## Y<sub>10</sub>AuP<sub>5</sub>S<sub>4</sub> (space group P4/mmm, tetragonal)
r²SCAN results
mass density: 5.07 g cm⁻³
formation energy ΔE<sub>cp</sub> relative to the most competing phases: 52 meV atom⁻¹
E<sub>coh</sub>: 5.62 eV atom⁻¹
DOS(E<sub>F</sub>): 0.31 per eV per atom

## Sc<sub>2</sub>ZrSe<sub>3</sub> (space group P-3m1, trigonal)
r²SCAN+rVV10 results
mass density: 5.72 g cm⁻³
formation energy ΔE<sub>cp</sub> relative to the most competing phases: 147 meV atom⁻¹
E<sub>coh</sub>: 5.36 eV atom⁻¹
DOS(E<sub>F</sub>): 0.65 per eV per atom

## Ti5Pt5GaGe2Si2 (space group I-4m2)
r²SCAN results
mass density: 9.51 g cm⁻³
E<sub>coh</sub>: 5.74 eV atom⁻¹
DOS(E<sub>F</sub>): 0.468 per eV per atom

## CsAg<sub>3</sub>Hg<sub>2</sub>SnAs<sub>4</sub>Te<sub>2</sub>Se<sub>10</sub> (space group C2, monoclinic)
r²SCAN+rVV10 results
mass density: 5.75 g cm⁻³
formation energy ΔE<sub>cp</sub> relative to the most competing phases: 25 meV atom⁻¹
E<sub>coh</sub>: 2.86 eV atom⁻¹